Calculated properties

* Ba1 Cu1 Si2 Zn1 in I4̄m2: r2SCAN (remark: metallic, and in good metals electrons carry most of the heat) bulk over shear modulus 1.47, longitudinal sound speed 5.10 km/s, transverse sound speed 3.05 km/s, mean sound speed 3.37 km/s, Debye temperature 373 K, minimum lattice thermal conductivity 0.86 W/(m K)
* Ir1 Pd1 Rh1 S4 in Imma: r2SCAN (remark: metallic, and in good metals electrons carry most of the heat) bulk over shear modulus 5.94, longitudinal sound speed 4.68 km/s, transverse sound speed 1.73 km/s, mean sound speed 1.97 km/s, Debye temperature 226 K, minimum lattice thermal conductivity 0.67 W/(m K)
* Bi4 Sn1 Te7 in P3̄m1: r²SCAN+rVV10 bulk over shear modulus 1.60, longitudinal sound speed 2.79 km/s, transverse sound speed 1.63 km/s, mean sound speed 1.81 km/s, Debye temperature 165 K, minimum lattice thermal conductivity 0.32 W/(m K)
* Os2 Sm1 in P6₃/mmc: r2SCAN (remark: metallic, and in good metals electrons carry most of the heat) bulk over shear modulus 5.01, longitudinal sound speed 4.13 km/s, transverse sound speed 1.64 km/s, mean sound speed 1.86 km/s, Debye temperature 210 K, minimum lattice thermal conductivity 0.59 W/(m K)